## Zr2Ni4InGa [P-3m1]
DFT-r2SCAN results
volume: 15 Å³/atom